## VSn, (10-11) thin film, thickness ~8 Å, Ge replacing the outermost Sn atoms
DFT (r2SCAN) results
remark: doubtful
magnetization M: 0.0 Bohr magnetons per atom

## rhombohedral VSb3Se8 (space group R-3m)
r2SCAN+D3(BJ) results
magnetization M: 0.2 Bohr magnetons per atom

## TiMnGaC (space group P63mc)
hybrid DFT (HSE06) results
magnetization M: 0.6 Bohr magnetons per atom

## CoCu5Al4 (space group C2/m), (010) surface, 7.9 Å film
DFT (r2SCAN) results
magnetization M: 0.1 Bohr magnetons per atom